rev-vdW-DF2 gives an ordered monolayer of the thiol C8H18S (R-SH → RS* + H*, R = octyl, H* on a surface anion) on bare rutile GeO2(110) (remark: this kind of calculation missed its lab check; sensitive to the slab's thickness; at one density or more, not every molecule is bonded to the surface; at one density or more, protons moved, so the layer isn't quite the equation's product) an energetically most favorable coverage on a per-molecule basis (out of 2.8, 3.74 and 4.2) of 2.80 molecules/nm².
rev-vdW-DF2 gives CH3CHI adsorbed on Rh(111) precovered with 5.0 I per nm² (1.01 nm² cell) (remark: this method missed its lab check on clean surfaces) a formation energy w.r.t. CH4(g) + HI(g) + H2(g) of 1.30 eV.